[LDA] parallel-stacked bilayer InSe switched from AbbA BccB to AbbA CaaC by interlayer sliding, P_⊥ = 1 GPa, sites bottom → top, anions uppercase (remark: not checked against measurements): lattice constant (fixed at the monolayer value) = 3.951 Å, change in the electrostatic potential step (top vacuum minus bottom vacuum) = 37.1 mV, switchable 2D sheet polarization (half the size of the change in dipole per area normal to the plane) = 0.164 pC/m, barrier to relative in-plane translation of the layers = 33.91 meV per unit cell, energy barrier per unit area for interlayer sliding = 2.508 meV/Å^2, maximum lateral force per unit area during interlayer sliding = 554 MPa
[LDA] an α-In2Se3-type monolayer of In2Se3, at -2% biaxial strain, relaxed from a polar start, fourfold metal below and sixfold above (remark: not checked against measurements; another form is lower than the polar one): in-plane lattice constant = 3.905 Å, thickness from atomic positions (z_max − z_min) = 6.81 Å, height of the middle anion above the metals' mean = 0.411 Å, out-of-plane 2D polarization (positive upward) = -11.34 pC/m, change in electrostatic potential from the vacuum below to the vacuum above = -1.281 V, mean in-plane 2D stress (positive if tensile) = -2.18 N/m
[LDA] a 5-layer stack of MoS2 in AbA CaC AbA BaB AbA stacking, sites lettered from the bottom, anions in capitals (remark: not checked against measurements): lattice constant (fixed at the monolayer value) = 3.120 Å, potential step ΔV (upper minus lower vacuum) = 0.6 mV, out-of-plane 2D polarization (positive upward) = 0.005 pC/m
[rev-vdW-DF2] an 8-layer stack of WS2 in AbA BcB CaC AbA BcB CaC AbA BcB stacking, sites lettered from the bottom, anions in capitals (remark: not checked against measurements): lattice constant (fixed at the monolayer value) = 3.170 Å, interlayer adhesion energy per interface = 22.61 meV/Å^2, potential step ΔV (upper minus lower vacuum) = -428.0 mV, out-of-plane 2D polarization (positive upward) = -3.790 pC/m
[optB86b-vdW] 3-layer stack of GaS in AbbA BccB CbbC stacking, stacking notation starts at the bottom, capitals mark anions (remark: not checked against measurements): lattice constant (fixed at the monolayer value) = 3.592 Å, interlayer adhesion energy per interface = 19.17 meV/Å^2, potential step ΔV (upper minus lower vacuum) = -15.7 mV, out-of-plane 2D polarization (positive upward) = -0.139 pC/m
[r²SCAN+rVV10] a 3-layer stack of WSi2N4 in AbBcBbA BcCaCcB CaAbAaC stacking, sites lettered from the bottom, anions in capitals: lattice constant (fixed at the monolayer value) = 2.895 Å
[optB86b-vdW] bilayer of H-WSTe (Te-W-S from the bottom) on MoSe2 sliding from AbA BaB to AbA CbC stacking, site order bottom to top, uppercase = anion, coherently strained layers (remark: not checked against measurements): in-plane lattice constant = 3.317 Å, change in the electrostatic potential step (top vacuum minus bottom vacuum) = 15.9 mV, switchable 2D sheet polarization (half the size of the change in dipole per area normal to the plane) = 0.070 pC/m
[r²SCAN+rVV10] stack of MoSe2, WSe2 and WSe2 (bottom to top) in AbA BaB CbC stacking, site order bottom to top, uppercase = anion, coherently strained layers (remark: not checked against measurements): in-plane lattice constant = 3.303 Å, biaxial strain in the MoSe2 layer = 0.02 %, biaxial strain in the WSe2 layer = -0.01 %, interlayer adhesion energy per interface = 21.86 meV/Å^2, potential step ΔV (upper minus lower vacuum) = 82.8 mV, out-of-plane 2D polarization (positive upward) = 0.733 pC/m
[LDA] a 5-layer stack of WSe2 in AbA BcB CbC BcB CaC stacking, sites lettered from the bottom, anions in capitals (remark: not checked against measurements): lattice constant (fixed at the monolayer value) = 3.252 Å, potential step ΔV (upper minus lower vacuum) = -132.6 mV, out-of-plane 2D polarization (positive upward) = -1.174 pC/m
[optB86b-vdW] 5-layer stack of BN in Ab Ca Bc Cb Ba stacking, stacking notation starts at the bottom, capitals mark anions (remark: not checked against measurements): lattice constant (fixed at the monolayer value) = 2.510 Å, interlayer adhesion energy per interface = 25.50 meV/Å^2, potential step ΔV (upper minus lower vacuum) = -145.9 mV, out-of-plane 2D polarization (positive upward) = -1.292 pC/m
[rev-vdW-DF2] MoS2/WS2/MoS2 trilayer with AbA BcB AbA stacking (bottom to top), site order bottom to top, uppercase = anion, coherently strained layers (remark: not checked against measurements): in-plane lattice constant = 3.166 Å, interlayer adhesion energy per interface = 22.41 meV/Å^2, potential step ΔV (upper minus lower vacuum) = 0.0 mV, out-of-plane 2D polarization (positive upward) = 0.000 pC/m
[r²SCAN+rVV10] parallel bilayer of PtSe2 sliding from AbC AbC to AbC BcA stacking, stacking notation starts at the bottom, capitals mark anions: lattice constant (fixed at the monolayer value) = 3.687 Å
[rev-vdW-DF2] bilayer of H-MoSTe (S-Mo-Te from the bottom) on MoSe2 sliding from AbA BcB to AbA CaC stacking, site order bottom to top, uppercase = anion, coherently strained layers (remark: not checked against measurements): in-plane lattice constant = 3.317 Å, change in the electrostatic potential step (top vacuum minus bottom vacuum) = 152.4 mV, switchable 2D sheet polarization (half the size of the change in dipole per area normal to the plane) = 0.675 pC/m
[r²SCAN+rVV10] bilayer of H-WSTe (S-W-Te from the bottom) on WSe2 sliding from AbA BaB to AbA CbC stacking, site order bottom to top, uppercase = anion, coherently strained layers (remark: not checked against measurements): in-plane lattice constant = 3.326 Å, biaxial strain in the WSe2 layer = 0.68 %, biaxial strain of the H-WSTe (S-W-Te from the bottom) layer = -0.72 %, magnitude of the electrostatic potential step across a lone H-WSTe layer on this lattice = 1.475 V, change in the electrostatic potential step (top vacuum minus bottom vacuum) = -28.8 mV, switchable 2D sheet polarization (half the size of the change in dipole per area normal to the plane) = 0.128 pC/m
[LDA] monolayer CuInP2S6 in the CuInP2S6-type structure, +4% in-plane biaxial strain, relaxation started from the polar phase, upward polarization (remark: not checked against measurements): in-plane lattice constant = 6.225 Å, thickness from atomic positions (z_max − z_min) = 3.28 Å, out-of-plane 2D polarization (positive upward) = 3.860 pC/m, change in electrostatic potential from the vacuum below to the vacuum above = 0.436 V, mean in-plane 2D stress (positive if tensile) = 3.07 N/m
[r²SCAN+rVV10] an antiparallel bilayer of ZrSe2 sliding from AbC AcB to AbC BaC stacking, under a vertical pressure of 2 GPa, sites lettered from the bottom, anions in capitals (remark: not checked against measurements): lattice constant (fixed at the monolayer value) = 3.791 Å, change in the electrostatic potential step (top vacuum minus bottom vacuum) = -156.8 mV, switchable 2D sheet polarization (half the size of the change in dipole per area normal to the plane) = 0.694 pC/m, barrier to relative in-plane translation of the layers = 25.26 meV per unit cell, energy barrier per unit area for interlayer sliding = 2.029 meV/Å^2, maximum lateral force per unit area during interlayer sliding = 465 MPa